Calculated properties

At the HSE06+D3 level, AgVO₂(NO₃) [#11] shows a calculated band gap of 3.2 eV.